| Crystal | Symmetry | Case | Theory | Remark | Result |
|---|---|---|---|---|---|
| gas-phase reaction S(OMe)2 → S(OMe) + OMe | - | - | r2SCAN-D4//PBE0-D3(BJ) | not checked against measurements | bond dissociation enthalpy at 298 K 243.7 kJ mol⁻¹ |
| neutral Ne atom interacting with a neutral Ni atom in vacuum | - | lowest electronic state found, relative to the separate atoms | scalar-relativistic Hartree-Fock | not checked against measurements | energy relative to the separated atoms at R = 1.6 Å 3.365 eV; energy relative to the separated atoms at R = 1.8 Å 1.813 eV; energy relative to the separated atoms at R = 2 Å 1.103 eV; energy relative to the separated atoms at R = 2.2 Å 0.710 eV; energy relative to the separated atoms at R = 2.4 Å 0.462 eV; energy relative to the separated atoms at R = 2.6 Å 0.299 eV |
| amorphous HfO₂ film on amorphous InGa₃Zn₂O₈ | - | O vacancy with added N (charge -1; 6.2 Å into the amorphous InGa3Zn2O8 from the interface; nearest its centre are N at 0.0 Å, Ga at 1.9 Å and Ga at 1.9 Å) in a stack | PBEsol on HSE06 geometries | atoms' shifts narrowly missed their lab check; one small model of the interface; includes a wider rearrangement of the stack | defect-induced Ga 2p BE shift without final-state effects (one atom 1.9 Å from the defect center, lower signed value of the 2 site types there) -0.55 eV; defect-induced chemical shift of the gallium 2p binding energy (initial state, one atom, higher-valued of 2 environments at 1.9 Å from the defect centre) -0.33 eV; initial-state contribution to the defect-induced Zn 2p binding-energy shift of an atom 2.1 Å from the defect's center 0.33 eV; initial-state contribution to the defect-induced In 3d binding-energy shift of an atom 2.2 Å from the defect's center -0.14 eV; initial-state contribution to the defect-induced O 1s binding-energy shift of an atom 2.9 Å from the defect's center -0.23 eV; defect-induced O 1s BE shift without final-state effects (one atom 3.0 Å from the defect center, lower signed value of the 2 site types there) -0.34 eV |
| amorphous InGaZnO4 of low density (4.75 g/cm³) | - | O atom (bonded to 1 In, 1 Ga and 1 Zn at 1.85 to 2.07 Å), defect-free, quenched sample 7 | r²SCAN | such values missed their lab check; a learned potential made the glass | electric quadrupole coupling constant C_Q of the O-17 nucleus -4.69 MHz; EFG tensor asymmetry 0.61 |
| amorphous In-Zn oxide (In:Zn = 1:3) | - | O atom (bonded to 4 Zn; 3.21 Å from the defect) at an O vacancy holding one H (charge +1; as H on metal; the missing O was bonded to 2 In and 2 Zn; nearest metals In at 2.1 Å, Zn at 2.2 Å, In at 2.5 Å, Zn at 2.7 Å and Zn at 2.7 Å) | r²SCAN | not checked against measurements; a learned potential made the glass; without the cell's charged background, about 0.2 eV higher per unit of positive charge; with the core hole its sign may differ | initial-state O 1s core-level binding energy shift relative to the O average in the defect-free film -0.13 eV; defect-induced initial-state shift in the O 1s binding energy of the same atom 0.17 eV |
| gaseous Mo(SiMe3)F5 | - | name: pentafluoro(trimethylsilyl)molybdenum | PBE0-D3(BJ)//ωB97X-D3(BJ) | not checked against measurements; lacks the spin-orbit correction | vertical detachment energy of the anion (weakly bound fragments) 3.40 eV |
| surface reaction AlBrI₃_ads → AlI₃_ads + Br_ads on Al₃Sc(111), Al/Sc termination | - | - | rev-vdW-DF2 | a lower path, on which other bonds change too, may exist | stretched Al-Br bond length in the TS geometry (bond breaking) 4.14 Å; TS imaginary mode frequency with a frozen slab (absolute value) 12 cm⁻¹; net adsorbate charge at the transition state from Bader analysis -0.90 e; ZPE correction to the forward barrier -0.02 eV |
| neutral H atom interacting with a neutral Pt atom in vacuum | - | lowest electronic state found | scalar-relativistic r2SCAN | - | energy difference ΔE between the second-lowest and lowest electronic configurations found at a separation of 1.3 Å 0.04 eV |
| clean (010)-oriented NiSi surface (Pnma convention, b shorter than a and c) | - | surface Ni atom (bonded to H and 4 Si, and to B of the adsorbate; 0.2 Å above the adsorbate-free surface's top heavy atom) beside reacted B2H6 (split into B2H5 (on Ni and Si) and H (on Si)), coverage 0.89 per nm² | RPBE ΔSCF on r2SCAN+rVV10 geometries | its lab check passed, but had no case like this; the thin slab distorts; the surface is metastable, as it has a lower form; its calibration, in a metal, may not carry over; other products may be lower | BE(Ni 2p3/2) relative to the Fermi edge with single-line experimental calibration 853.04 eV |
| CH₃CH(CH₃)N on Al/Ni-terminated NiAl(110) | - | - | rev-vdW-DF2 | - | minimum bond length from adsorbed-species nitrogen to surface aluminum 1.91 Å; minimum bond length from adsorbed-species nitrogen to surface nickel 1.99 Å; intra-adsorbate C–C bond length 1.53 Å; C–N bond distance in the adsorbate 1.48 Å |
| hydrogen-occupied oxygen vacancy (one H) in a-In-Ga-Zn-O, metal atomic ratio In:Ga:Zn = 1:1:2 | - | charge -1, with H bonded to Zn at 1.60 Å, Zn at 1.75 Å, and 2.58 Å from the nearest O | r²SCAN | a learned potential made the glass; this method's wavenumbers just missed their lab check | highest harmonic wavenumber of H 1720 cm⁻¹; QTAIM charge of H -0.46 e |
| the gas-phase dissociation GeCl3I⁻ → GeCl3⁻ + I | - | - | ωB97M-V//ωB97X-D3(BJ) | not checked against measurements | dissociation energy at 0 K 0.82 eV |
| amorphous 10:1:1 indium-gallium-zinc oxide | - | O atom (bonded to 4 In; 3.25 Å from the defect) at an O vacancy holding one H (charge +1; as H on metal; the missing O was bonded to 2 In, 1 Ga and 1 Zn; nearest metals In at 2.1 Å, Zn at 2.2 Å, In at 2.2 Å, Ga at 2.4 Å and In at 3.6 Å) | r²SCAN | such values missed their lab check; a learned potential made the glass | electric quadrupole coupling constant C_Q of the O-17 nucleus -3.03 MHz; EFG tensor asymmetry 0.34 |
| cubic Y2O3 | Ia-3 | Zr on Y's site, on the 8a site with 6 O neighbours at a mean 2.28 Å, with the pure elements as reservoirs | rev-vdW-DF2 with HSE06 band edges | not checked against measurements | formation energy with the Fermi level at midgap -0.16 eV; lowest-formation-energy charge state at midgap 1 e |
| Cu(111)/Si-terminated 3C-SiC(111) coincidence interface containing Al | - | one solute atom per 0.72 nm², matched at 13:9 surface cells, rotated by 13.9°, SiC strained by -1.4% and -1.4% | r²SCAN | this method missed its lab check; an idealized interface, with no sites tried inside the SiC; the conductor would break within itself first | free-surface minus interface segregation energy per solute atom (Rice-Wang, negative = embrittling), with the solute on the Cu fracture surface -0.20 eV; change in work of separation per unit area (solute on the Cu fracture surface) -0.04 J/m² |
| the gas-phase dissociative electron attachment e⁻ + BHEt2 → BEt2 + H⁻ | - | - | B2GP-PLYP-D3(BJ)//ωB97X-D3(BJ) | not checked against measurements | thermochemical reaction threshold ΔE(0 K) 3.82 eV |